Simulation summary

MgAs2O6 (P-31m) | r2SCAN (remark: doubtful) | direction-averaged hole mass m$_{h}$ (harmonic mean) 3.055 m0